Calculated properties

When the reaction B-O-H* + SiCl4 → B-O-SiCl3* + HCl (next cycle's ligand exchange; following O-H* + BCl3 → O-BCl2* + HCl and then O-BCl2* + H2O → O-BCl(OH)* + HCl and then O-BCl(OH)* + H2O → O-B(OH)2* + HCl; the grafted B is bonded to one O of the surface) on α-cristobalite SiO2(101) with a single-silanol surface concentration of 4.9 × 10¹⁴ cm⁻² (cell area 1.63 nm²) is calculated with transition-state theory on r2SCAN+rVV10 (remark: this method missed its lab check on barriers), the decadic logarithm of the unimolecular rate constant (s⁻¹) for reaction of the adsorbed complex at 300 °C is 2.5 and the decadic logarithm of the unimolecular rate constant (s⁻¹) for reaction of the adsorbed complex at 400 °C is 3.8.